Crystal & Method & Calculated band gap [eV] & experiment \\
\hline
body-centered cubic sodium & DFT-HSE06 & 0.00 & band gap 0 eV (bcc, a metal, no gap) \\